First-principles data

compound, symmetry, case, theory, remark, result
bare Si(100) slab with p(2×2) dimer buckling, -, "N atom (bonded to H, C and Si, and to Si of the surface) of intact adsorbed SiH2(NHtBu)2, areal coverage of 0.42 per square nanometer", r2SCAN ΔSCF on r2SCAN+rVV10 geometries, "not checked against measurements; at best metastable, as a reacted form is lower", "core-level N 1s binding-energy shift (relative to N bonded to H, C and Si in gaseous SiH2(NHtBu)2) 1.15 eV; initial-state part of the N 1s shift (relative to N bonded to H, C and Si in gaseous SiH2(NHtBu)2) 3.36 eV; final-state (screening) part of the N 1s shift (relative to N bonded to H, C and Si in gaseous SiH2(NHtBu)2) -2.21 eV"
beta-Si3N4 (0001) (clean surface), -, "N atom (bonded to 2 H and N, and to Si of the surface; donating 2 H bonds to N) of intact adsorbed N2H4, areal coverage of 0.67 per square nanometer", HSE06 ΔSCF on r2SCAN+rVV10 geometries, "not checked against measurements; the surface is metastable, as it has a lower form", N 1s binding energy minus that of N bonded to 2 H and N in gaseous N2H4 0.91 eV
bare monoclinic HfO2(-111), -, "N atom (bonded to H and 2 C, and to Hf of the surface) of intact adsorbed HNMe2, coverage 0.76 per nm²", PBEsol ΔSCF on r2SCAN+rVV10 geometries, not checked against measurements, N 1s core-level shift relative to N bonded to H and 2 C in gas-phase HNMe2 0.35 eV
F-terminated α-cristobalite SiO2(101) (4.9 F/nm²), -, "N atom (in C2H6N; bonded to 2 C, and to Si of the surface) of reacted Zr(NMe2)4 (split into C6H18FN3Zr (with F from the slab, on O and Si) and C2H6N (on Si)), areal coverage of 0.61 per square nanometer", r2SCAN ΔSCF on r2SCAN+rVV10 geometries, not checked against measurements; other products may be lower, "core-level shift (CLS) of N 1s relative to N with 2 C and one Zr as bonded neighbours in the isolated Zr(NMe2)4 molecule 2.32 eV; N 1s core-level shift in the initial-state approximation, referenced to N with 2 C and one Zr as bonded neighbors in gaseous Zr[N(CH3)2]4 2.50 eV; final-state contribution to the N 1s core-level shift vs. N bonded to 2 C and Zr in gas-phase Zr(NMe2)4 -0.18 eV"
wurtzite GaN, P63mc, "In on Ga's site next to a vacancy of N, charge +3, atom: N with 3 Ga at 1.92 to 1.97 Å and 1 In at 2.07 Å, 2.1 Å from the defect", HSE06 ΔSCF on r2SCAN geometries, such values missed their lab check, N 1s binding energy shift with respect to the pristine bulk 1.16 eV
Si3N4 on the polar faces of GaN, -, N atom (bonded to 3 Si at 1.66 to 1.73 Å; 2.3 Å from the defect's centre; 3.9 Å into the amorphous Si3N4 from the interface at the N face (000-1) of GaN) at an N vacancy (charge -1; 4.0 Å into the amorphous Si3N4 from the interface at the N face (000-1) of GaN) in a stack, PBEsol ΔSCF on HSE06 geometries, atoms' shifts narrowly missed their lab check; one small model of the interface; a bond of the stack has broken; includes this model's interface dipole, shift in the nitrogen 1s core-electron binding energy from its mean inside the pristine GaN -0.75 eV; initial-state N 1s CLS vs. the mean line of the defect-free GaN interior -1.62 eV; total N 1s BE shift minus its initial-state part (ref. mean line inside defect-free GaN) 0.87 eV